First-principles data

According to r2SCAN meta-GGA, oxygen-site nitrogen in ferroelectric orthorhombic HfO2 (O site type: 4 × Hf at mean 2.18 Å, spin polarization 0 μB at q = +5 and 1 μB at q = +4, metastable minimum used for q = +5) (remark: it has rearranged away from the named sites; one charge is never the lowest (negative U); an unsure charge correction; one charge would lose its carrier to a band; a lower structure may be missing; from an extrapolated curve; such barriers missed their lab check, and real ones can be far lower) has a Marcus capture barrier (hole capture at charge +4) of 0.52 eV.